formula	space group	case	functional	remark	γ_surf [J m⁻²]
(100) tetragonal VMnYSi2 surface	I-4m2	7.6 Å film	PET-OMat-S (machine-learned potential)	-	1.88
(101) tetragonal Zn5Zr4Ca surface	P4/mmm	13.2 Å film	r2SCAN+rVV10	-	1.91
(10-11) rhombohedral Sn4Cu2Ag surface	R-3m	7.4 Å film	DFT-PBEsol	-	0.68
BaSrMgPd	R3m	(11-20) surface, 4.6 Å film	DFT-PBEsol	-	0.41
(11-20) hexagonal PdSrSb surface	P6_3/mmc	6.7 Å film	DFT-PBEsol	-	1.01
(10-10) trigonal PdCo5 surface	P-3m1	4.4 Å film	SevenNet-l3i5 (machine-learned potential)	-	2.12
(110) tetragonal Zn3Zr2Hf surface	P4/mmm	9.3 Å film	PET-OMat-S (machine-learned potential)	-	1.57
(101) tetragonal Pt5Ru surface	P4/mmm	8.0 Å film	DFT-HSE06	doubtful: it includes the strain energy of another functional's geometry	2.17
(110) L21 InPd2Mn surface	-	6.7 Å film	AM05	doubtful: it includes the strain energy of another functional's geometry	1.43
HfPt7	I4/mmm	(100) surface, 5.9 Å film	PET-OMat-S (machine-learned potential)	-	2.03
(010) orthorhombic Ag2GeTe3 surface	Imm2	13.1 Å film	DFT (LDA)	doubtful: it includes the strain energy of another functional's geometry	0.30
(110) monoclinic In4Eu surface	C2/m	8.8 Å film	DFT-HSE06	doubtful: it includes the strain energy of another functional's geometry	0.55
(100) tetragonal GaAu2MgBa surface	I-4m2	8.9 Å film	vdW-DF-C09	doubtful: it includes the strain energy of another functional's geometry	1.08
(100) tetragonal FeNi3 surface	P4/nmm	3.7 Å film	SOGGA	doubtful: it includes the strain energy of another functional's geometry	2.84
AuAgIn4	P4/mmm	(101) surface, 11.3 Å film	DFT-PBEsol	-	0.69
(010) orthorhombic Rh3GeBi2 surface	Cmc2_1	10.1 Å film	DFT-PBEsol	doubtful: the cell, or its vacuum, may be too small for this result	1.09
(11-20) rhombohedral AuNb2C surface	R3m	6.2 Å film	DFT-r2SCAN	-	2.20
(110) tetragonal AlMoTaTi surface	P4mm	9.2 Å film	GAM	doubtful: it includes the strain energy of another functional's geometry	2.81
CaIrP	I41md	(100) surface, 8.3 Å film	vdW-DF2	doubtful: it includes the strain energy of another functional's geometry	0.99
(010) monoclinic NbTaAsP surface	Cm	5.1 Å film	DFT-PBEsol	-	2.75
(110) orthorhombic CoNaF3 surface	Cmcm	5.7 Å film	MACE-MPA-0 (machine-learned potential)	-	0.51
(001) orthorhombic MoTa3 surface	Imma	9.2 Å film	DFT-r2SCAN	-	2.66
AgSbS2	P4mm	(100) surface, 11.0 Å film	MACE-MPA-0 (machine-learned potential)	-	0.05
(001) tetragonal AlFe2 surface	I4_1/amd	5.6 Å film	MEAM (force field)	-	1.85
(001) orthorhombic Nb2B3 surface	Cmcm	7.8 Å film	r2SCAN+SOC	doubtful: it includes the strain energy of another functional's geometry	3.11
(001) tetragonal NbTiGe surface	I4/mmm	14.2 Å film	DFT-r2SCAN	-	1.58
Sc2MoSi2	P4/mbm	(100) surface, 13.3 Å film	SevenNet-0 (machine-learned potential)	-	1.93
TiCo	Cmcm	(001) surface, 4.0 Å film	HSE12	doubtful: it includes the strain energy of another functional's geometry	2.45
(11-20) hexagonal Ni2PdCo3 surface	P-6m2	3.8 Å film	DFT-HSE06	doubtful: it includes the strain energy of another functional's geometry	1.23
Sr2ScO3F	P4/nmm	(100) surface, 6.0 Å film	DFT-r2SCAN	-	0.94
(100) tetragonal La2NBi surface	P4/nmm	9.5 Å film	DFT-HSE06	doubtful: it includes the strain energy of another functional's geometry	0.80
(100) tetragonal cesium uranate surface	I4/mmm	10.9 Å film	DFT-HSE06	-	0.43